Formula	Symmetry	Theory	net spin moment [Bohr magnetons per atom]
trigonal Ti$_{2}$O	P-3m1	r2SCAN	0.0
β-Cu(HCO$_{2}$)$_{2}$	-	r2SCAN	0.0
monoclinic TiCl$_{2}$	C2/c	r²SCAN+U+rVV10	0.0
tetragonal Na$_{3}$FeO$_{4}$	I-42m	r²SCAN+U	0.0
rhombohedral Fe$_{8}$Al	R-3	r2SCAN	2.2
orthorhombic Sr$_{3}$Sc$_{2}$O$_{5}$Cl$_{2}$	Cmmm	HSE06	0.0
high-pressure orthorhombic FeP$_{4}$	-	r2SCAN	0.0
tetragonal Rb$_{2}$PaWO$_{6}$	I4/mmm	r²SCAN+U	0.0